First-principles data

Q: What does SevenNet-l3i5 (machine-learned potential) give for a neutral Al vacancy (10-fold site) in YAg6Al4 (P-6m2) (33-atom cell, from the pure elements)?
A: The formation enthalpy is 0.81 eV.